{"compound": "tetragonal Au2MgSc2", "space_group": "P4/mbm, tetragonal", "method": "DFT (r2SCAN)", "3d orbital population per Sc atom (occupied states)": 1.9, "centre of gravity of the occupied Sc 3d states with respect to the Fermi energy [eV]": -2.09, "5d orbital population per Au atom (occupied states)": 9.6, "centre of gravity of the occupied Au 5d states with respect to the Fermi energy [eV]": -5.27}
{"compound": "tetragonal Rh4Y3B4C3", "space_group": "I4/mmm, tetragonal", "method": "DFT (r2SCAN)", "C11 [GPa]": 277, "C12 [GPa]": 154, "C13 [GPa]": 137, "C33 [GPa]": 321, "C44 [GPa]": 46.0, "C66 [GPa]": 141}
{"compound": "monoclinic silver metaborate", "space_group": "Cc, monoclinic", "method": "r2SCAN shifted to the HSE06 gap", "refractive index n at 22° from [100] (λ = 589 nm)": 1.78, "real part of the refractive index for E ∥ b at 589 nm": 1.80, "refractive index at 589 nm at 31° to the c axis": 1.89}
{"compound": "orthorhombic IrFe5", "space_group": "Cmmm, orthorhombic", "method": "DFT (r2SCAN)", "μ_0M_s [T]": 2.30, "degree of spin polarisation at the Fermi energy [%]": -44}
{"compound": "tetragonal PtNi9Ge2", "space_group": "P4/mmm, tetragonal", "method": "DFT (r2SCAN)", "theoretical VBM–CBM gap [eV]": 0.0}
{"compound": "RbZnScF6", "space_group": "Imma", "method": "DFT (r2SCAN)", "volume [A^3/atom]": 17}
{"compound": "cubic PbNa6Br8", "space_group": "Fm-3m, cubic", "method": "r2SCAN+rVV10", "C11 [GPa]": 42.9, "C12 [GPa]": 8.7, "C44 [GPa]": 9.4}
{"compound": "rhombohedral BiAu4Ca3", "space_group": "R-3m, rhombohedral", "method": "DFT (r2SCAN)", "R at λ = 450 nm [%]": 59, "R at λ = 550 nm [%]": 60, "R at λ = 633 nm [%]": 60, "R at λ = 650 nm [%]": 60}
{"compound": "hexagonal Ga2U", "space_group": "P6/mmm, hexagonal", "method": "DFT (r2SCAN)", "ε″ (interband, 0.5 eV)": 38, "ε″ (interband, 0.75 eV)": 28, "ε″ (interband, 1 eV)": 29, "ε″ (interband, 1.25 eV)": 24, "ε″ (interband, 1.5 eV)": 23, "ε″ (interband, 2 eV)": 24}
{"compound": "tetragonal PtIr4Rh5", "space_group": "P4/mmm, tetragonal", "method": "DFT (r2SCAN)", "ε″ (interband, 0.5 eV)": 192, "ε″ (interband, 0.75 eV)": 84, "ε″ (interband, 1 eV)": 58, "ε″ (interband, 1.25 eV)": 47, "ε″ (interband, 1.5 eV)": 41, "ε″ (interband, 2 eV)": 35}
{"compound": "Cs4BiH", "space_group": "C2/c", "method": "r2SCAN+rVV10", "average Bader volume of Cs [Å3]": 43.6, "average Bader volume of Bi [Å3]": 75.7, "average Bader volume of H [Å3]": 20.0}
{"compound": "orthorhombic GaIn5La2", "space_group": "Amm2, orthorhombic", "method": "DFT (r2SCAN)", "In–Ga nearest-neighbor distance [angstrom]": 3.04, "nearest-neighbour In–In distance [angstrom]": 3.06, "La–In nearest-neighbor distance [angstrom]": 3.32, "La–Ga nearest-neighbor distance [angstrom]": 3.33}
{"compound": "tetragonal Al5PdTi4", "space_group": "P4/mmm, tetragonal", "method": "DFT (r2SCAN)", "remark": "metallic, and in good metals electrons carry most of the heat", "K/G": 1.69, "longitudinal speed of sound [km/s]": 6.93, "shear wave velocity [km/s]": 3.99, "mean acoustic wave velocity [km/s]": 4.43, "TD [K]": 526, "minimal lattice thermal conductivity (k_min) [W/m·K]": 1.3}
{"compound": "tetragonal ZnPdY2", "space_group": "P4/mmm, tetragonal", "method": "DFT (r2SCAN)", "C11 [GPa]": 124, "C12 [GPa]": 55.7, "C13 [GPa]": 58.9, "C33 [GPa]": 126, "C44 [GPa]": 39.5, "C66 [GPa]": 31.0}
{"compound": "orthorhombic Hg4Te3Se", "space_group": "Pmn2_1, orthorhombic", "method": "r2SCAN+rVV10", "5d orbital population per Hg atom (occupied states)": 10, "centre of gravity of the occupied Hg 5d states with respect to the Fermi energy [eV]": -7.02, "5s orbital population per Te atom (occupied states)": 1.9, "centre of gravity of the occupied Te 5s states with respect to the Fermi energy [eV]": -11.33, "5p orbital population per Te atom (occupied states)": 4.8, "centre of gravity of the occupied Te 5p states with respect to the Fermi energy [eV]": -2.44}
{"compound": "monoclinic AuLaBaTe3", "space_group": "P2_1/m, monoclinic", "method": "r2SCAN+rVV10", "DOS-weighted average of E − E_VBM over occupied Au 5d states [eV]": -3.89, "5s orbital population per Te atom (occupied states)": 1.8, "DOS-weighted average of E − E_VBM over occupied Te 5s states [eV]": -10.76, "5p orbital population per Te atom (occupied states)": 4.8, "DOS-weighted average of E − E_VBM over occupied Te 5p states [eV]": -2.27}
{"compound": "α-ZrBa2F8", "method": "DFT (r2SCAN)", "K0 [GPa]": 56}
{"compound": "β-hafnium nitride chloride", "method": "r2SCAN+rVV10", "C11 [GPa]": 193, "C12 [GPa]": 91.4, "C13 [GPa]": 17.0, "C33 [GPa]": 46.9, "C44 [GPa]": 11.2, "C14 [GPa]": -0.4}
{"compound": "orthorhombic HgNdCsSe3", "space_group": "Cmcm, orthorhombic", "method": "r2SCAN+rVV10", "CBM effective mass [m0]": 0.29}
{"compound": "tetragonal Ni4MgSi2", "space_group": "I4/mcm, tetragonal", "method": "DFT (r2SCAN)", "magnitude of CQ(Ni) [MHz]": 16.8, "highest Ni NQR frequency [MHz]": 8.66, "Vzz at the Si nucleus [×10²¹ V/m²]": 2.93, "quadrupole asymmetry parameter for silicon": 0.06}
{"compound": "rhombohedral Ag3Fr3As2", "space_group": "R-3m, rhombohedral", "method": "r2SCAN+rVV10", "effective mass of holes in the a–b plane [m0]": 1.3, "hole effective mass along c [m0]": 1.2}
{"compound": "orthorhombic Al2Au2Mg", "space_group": "Pmmn, orthorhombic", "method": "DFT (r2SCAN)", "Vzz at the Mg nucleus [×10²¹ V/m²]": 0.80, "quadrupole asymmetry parameter for magnesium": 0.93, "magnitude of CQ(Mg) [MHz]": 3.86, "highest Mg NQR frequency [MHz]": 1.03}
{"compound": "monoclinic BiAt", "space_group": "C2/m, monoclinic", "method": "r2SCAN+rVV10", "6s orbital population per Bi atom (occupied states)": 1.9, "DOS-weighted average of E − E_VBM over occupied Bi 6s states [eV]": -10.52, "6p orbital population per Bi atom (occupied states)": 2.9, "DOS-weighted average of E − E_VBM over occupied Bi 6p states [eV]": -2.45, "6p orbital population per At atom (occupied states)": 5.2, "DOS-weighted average of E − E_VBM over occupied At 6p states [eV]": -2.46}
{"compound": "Ca(NH3)2(BH4)2", "space_group": "Pbcn", "method": "r2SCAN with spin–orbit coupling", "valence-band spin splitting [meV]": 0.00, "valence-band spin-splitting coefficient α [eV Å]": 0.00, "spin splitting ΔCB [meV]": 0.00, "conduction-band spin-splitting coefficient α [eV Å]": 0.00}
{"compound": "monoclinic MnK3S3", "space_group": "P2_1/c, monoclinic", "method": "DFT (r2SCAN)", "Néel transition temperature [K]": 26, "T_MFA [K]": 485, "Weiss temperature [K]": -464, "magnon band width [meV]": 23, "maximum magnon velocity [km/s]": 14, "min. magnon speed [km/s]": 5.4}
{"compound": "monoclinic Hf3ScC4", "space_group": "P2/c, monoclinic", "method": "DFT (r2SCAN)", "ε″ (interband, 0.5 eV)": 46, "ε″ (interband, 0.75 eV)": 23, "ε″ (interband, 1 eV)": 24, "ε″ (interband, 1.25 eV)": 19, "ε″ (interband, 1.5 eV)": 15, "ε″ (interband, 2 eV)": 11}
{"compound": "KNi2Se3", "space_group": "R-3m", "method": "r2SCAN shifted to the HSE06 gap", "static refractive index n(0)": 3.37, "high-frequency dielectric constant": 11.3, "n at 589 nm": 3.88, "zero-frequency electronic birefringence Δn(0)": 1.109, "optical anisotropy Δn (589 nm)": 1.628, "direct-transition absorption onset at α = 1 × 10⁴ cm⁻¹ [eV]": 1.07}
{"compound": "orthorhombic Pt2ScLa", "space_group": "Amm2, orthorhombic", "method": "DFT (r2SCAN)", "La 5d partial density of states at the Fermi level per eV per La atom": 0.64, "La 4f partial density of states at the Fermi level per eV per La atom": 0.088, "Sc 3d partial density of states at the Fermi level per eV per Sc atom": 0.92, "Pt 5d partial density of states at the Fermi level per eV per Pt atom": 0.11}
{"compound": "trigonal WPdSrO6", "space_group": "P312, trigonal", "method": "DFT (r2SCAN)", "formation energy per atom [eV per atom]": -2.0}
{"compound": "cubic In2Sc6B", "space_group": "Fm-3m, cubic", "method": "DFT (r2SCAN)", "K0 [GPa]": 70}
{"compound": "orthorhombic Ga2Sc5Te2", "space_group": "Cmce, orthorhombic", "method": "DFT (r2SCAN)", "3d orbital population per Sc atom (occupied states)": 1.9, "centre of gravity of the occupied Sc 3d states with respect to the Fermi energy [eV]": -1.90, "4s orbital population per Ga atom (occupied states)": 1.2, "centre of gravity of the occupied Ga 4s states with respect to the Fermi energy [eV]": -6.62, "4p orbital population per Ga atom (occupied states)": 2.8, "centre of gravity of the occupied Ga 4p states with respect to the Fermi energy [eV]": -2.08}
{"compound": "monoclinic AlMgRbSb2", "space_group": "C2/m, monoclinic", "method": "r2SCAN+rVV10", "hole effective mass along [010] [m0]": 0.22, "hole effective mass at 6° from the normal to the ab plane [m0]": 6.6, "hole mass 6° off the a-axis [m0]": 11}